isolated Nb atom on suspended single-layer h-BN with a V_B defect whose 3 nearest-neighbour atoms are replaced by O by rev-vdW-DF2 on r2SCAN+rVV10 geometries (remark: not checked against measurements; assumes that the spin changes freely) -> activation energy for penetration of the sheet from its lowest-energy site 1.69 eV
single Pt atom on freestanding pristine monolayer InSe by HSE06+rVV10 on r2SCAN+rVV10 geometries (remark: not checked against measurements) -> activation energy for penetration of the sheet from its lowest-energy site 1.99 eV
one Ru atom on free-standing monolayer InSe with one Se vacancy in the upper face by rev-vdW-DF2 on r2SCAN+rVV10 geometries (remark: not checked against measurements; assumes that the spin changes freely; leaving the opening costs more) -> activation energy for penetration of the sheet from its lowest-energy site 4.28 eV
Au adatom on free-standing 1H-MoTe2 monolayer with a Mo monovacancy by rev-vdW-DF2 on r2SCAN+rVV10 geometries (remark: not checked against measurements; leaving the opening costs more) -> activation energy for penetration of the sheet from its lowest-energy site 2.04 eV
single Ga atom on freestanding graphene with a V3 defect by HSE06+rVV10 on r2SCAN+rVV10 geometries (remark: not checked against measurements; the path didn't fully converge; leaving the opening costs more) -> activation energy for penetration of the sheet from its lowest-energy site 2.24 eV
single Pt adatom on freestanding graphene with a divacancy passivated by 4 H atoms, one per edge atom by r2SCAN+rVV10 (remark: not checked against measurements; the highest hop lies on one face, not in the crossing; a lower state that displaces an atom of the sheet isn't counted) -> activation energy for penetration of the sheet from its lowest-energy site 1.38 eV
one V atom on free-standing monolayer 1H-WSe2 with one W vacancy by HSE06+rVV10 on r2SCAN+rVV10 geometries (remark: not checked against measurements; leaving the opening costs more) -> activation energy for penetration of the sheet from its lowest-energy site 5.68 eV
one Au atom on unsupported monolayer 1H-MoS2 with a 21.8° tilt boundary of pentagon-heptagon pairs, S-S bonded by rev-vdW-DF2 on r2SCAN+rVV10 geometries (remark: not checked against measurements) -> activation energy for penetration of the sheet from its lowest-energy site 1.21 eV
Mo adatom on a free-standing 1H-NbS2 monolayer containing a single top-layer S vacancy by rev-vdW-DF2 (remark: not checked against measurements) -> activation energy for penetration of the sheet from its lowest-energy site 1.86 eV
one Mn atom on a free-standing pristine MoTe2 monolayer with the trigonal prismatic 1H structure by HSE06+rVV10 on r2SCAN+rVV10 geometries (remark: not checked against measurements) -> activation energy for penetration of the sheet from its lowest-energy site 2.26 eV
single Mo atom on freestanding pristine monolayer GaS by rev-vdW-DF2 on r2SCAN+rVV10 geometries (remark: not checked against measurements; the top is a crossing of two electronic states; the highest hop lies on one face, not in the crossing; assumes that the spin changes freely) -> activation energy for penetration of the sheet from its lowest-energy site 2.64 eV
Mg adatom on free-standing graphene with a F-passivated six-atom pore (one ring missing), one F on each of the 6 rim atoms by rev-vdW-DF2 on r2SCAN+rVV10 geometries (remark: not checked against measurements; a lower state that displaces an atom of the sheet isn't counted) -> activation energy for penetration of the sheet from its lowest-energy site 1.13 eV
one Co atom on free-standing pristine monolayer 1H-MoTe2 by r2SCAN+rVV10 (remark: not checked against measurements) -> activation energy for penetration of the sheet from its lowest-energy site 2.33 eV
isolated W atom on defective free-standing ML 1T-TiS2 (one V_S, upper S sublayer) by RPBE on r2SCAN+rVV10 geometries (remark: not checked against measurements; a lower path may be missing; the highest hop lies on one face, not in the crossing) -> activation energy for penetration of the sheet from its lowest-energy site 2.48 eV
Ag adatom on suspended graphene with a V_4 vacancy (a C atom plus its three nearest neighbours) by rev-vdW-DF2 on r2SCAN+rVV10 geometries (remark: not checked against measurements; leaving the opening costs more; this method shows no barrier at that structure) -> activation energy for penetration of the sheet from its lowest-energy site -0.17 eV
one Co atom on free-standing monolayer 1T-SnS2 with one S vacancy in the upper face by HSE06+rVV10 on r2SCAN+rVV10 geometries (remark: not checked against measurements) -> activation energy for penetration of the sheet from its lowest-energy site 1.90 eV
one Ru atom on unsupported monolayer 1H-MoS2 with a 21.8° tilt boundary of pentagon-heptagon pairs, S-S bonded by r2SCAN+rVV10 (remark: not checked against measurements; assumes that the spin changes freely; leaving the opening costs more) -> activation energy for penetration of the sheet from its lowest-energy site 1.49 eV
single W atom on freestanding pristine monolayer GaSe by rev-vdW-DF2 on r2SCAN+rVV10 geometries (remark: not checked against measurements; the top is a crossing of two electronic states) -> activation energy for penetration of the sheet from its lowest-energy site 3.62 eV
one Y atom on free-standing pristine monolayer InSe by rev-vdW-DF2 on r2SCAN+rVV10 geometries (remark: not checked against measurements; a lower state that displaces an atom of the sheet isn't counted) -> activation energy for penetration of the sheet from its lowest-energy site 2.08 eV
Cu adatom on a free-standing 1T-TiS2 monolayer with a nearest-neighbour S divacancy across the layer, one vacancy in the top and one in the bottom face by rev-vdW-DF2 on r2SCAN+rVV10 geometries (remark: not checked against measurements; the empty opening is metastable; assumes that the spin changes freely) -> activation energy for penetration of the sheet from its lowest-energy site 0.90 eV
one W atom on a free-standing pristine MoS2 monolayer with the trigonal prismatic 1H structure by HSE06+rVV10 on r2SCAN+rVV10 geometries (remark: not checked against measurements; assumes that the spin changes freely; a lower state that displaces an atom of the sheet isn't counted) -> activation energy for penetration of the sheet from its lowest-energy site 2.80 eV
one Nb atom on a free-standing pristine MoTe2 monolayer with the trigonal prismatic 1H structure by RPBE on r2SCAN+rVV10 geometries (remark: not checked against measurements; the top is a crossing of two electronic states; assumes that the spin changes freely) -> activation energy for penetration of the sheet from its lowest-energy site 3.49 eV
single Al atom on bicrystalline freestanding monolayer h-BN, 21.8° tilt boundary, 5-7 ring structure with N-N bonds by r2SCAN+rVV10 (remark: not checked against measurements; the highest hop lies on one face, not in the crossing) -> activation energy for penetration of the sheet from its lowest-energy site 2.61 eV
single W atom on bicrystalline freestanding monolayer h-BN, 21.8° tilt boundary, 5-7 ring structure with N-N bonds by rev-vdW-DF2 on r2SCAN+rVV10 geometries (remark: not checked against measurements; the highest hop lies on one face, not in the crossing; assumes that the spin changes freely) -> activation energy for penetration of the sheet from its lowest-energy site 3.48 eV
one Mo atom on free-standing graphene with a divacancy whose 4 rim atoms are replaced by N and O in turn by RPBE on r2SCAN+rVV10 geometries (remark: not checked against measurements; leaving the opening costs more; a lower state that displaces an atom of the sheet isn't counted) -> activation energy for penetration of the sheet from its lowest-energy site 1.97 eV
one Hf atom on a free-standing pristine MoSe2 monolayer with the trigonal prismatic 1H structure by HSE06+rVV10 on r2SCAN+rVV10 geometries (remark: not checked against measurements; the top is a crossing of two electronic states; a lower path may be missing; the highest hop lies on one face, not in the crossing; assumes that the spin changes freely; a lower state that displaces an atom of the sheet isn't counted) -> activation energy for penetration of the sheet from its lowest-energy site 2.41 eV
one Ta atom on a free-standing pristine MoSe2 monolayer with the trigonal prismatic 1H structure by r2SCAN+rVV10 (remark: not checked against measurements; the top is a crossing of two electronic states; the highest hop lies on one face, not in the crossing; a lower state that displaces an atom of the sheet isn't counted) -> activation energy for penetration of the sheet from its lowest-energy site 2.12 eV
single Fe atom on suspended single-layer GaS with one V_S in the top face by r2SCAN+rVV10 (remark: not checked against measurements; leaving the opening costs more) -> activation energy for penetration of the sheet from its lowest-energy site 3.02 eV
one Al atom on free-standing monolayer 1H-MoS2 with a 21.8° tilt boundary of pentagons and heptagons, with S-S bonds by rev-vdW-DF2 on r2SCAN+rVV10 geometries (remark: not checked against measurements; the highest hop lies on one face, not in the crossing; leaving the opening costs more) -> activation energy for penetration of the sheet from its lowest-energy site 1.50 eV
Mo adatom on free-standing 1H-WSe2 monolayer with a W monovacancy by rev-vdW-DF2 on r2SCAN+rVV10 geometries (remark: not checked against measurements; leaving the opening costs more) -> activation energy for penetration of the sheet from its lowest-energy site 8.25 eV
single Ni atom on suspended single-layer GaS with one V_S in the top face by r2SCAN+rVV10 (remark: not checked against measurements) -> activation energy for penetration of the sheet from its lowest-energy site 2.93 eV
Nb adatom on a free-standing 1H-TaS2 monolayer containing a single top-layer S vacancy by RPBE on rev-vdW-DF2 geometries (remark: not checked against measurements) -> activation energy for penetration of the sheet from its lowest-energy site 2.20 eV